Task: estimate the HSE06@PBE result for Hf3Zr2S3Se7 (P3m1, No. 156) ((0001)-plane biaxial strain: +1.5%).
Answer: theoretical band gap 1.30 eV